DFT results

formula	method	work of separation [J/m²]	shortest distance across [Å]	interface dipole [eV]
Pnma Sr$_{3}$SiO(010) on top of R-3m BaSiF$_{6}$(10-10)	r²SCAN+rVV10	1.06	2.47	-0.378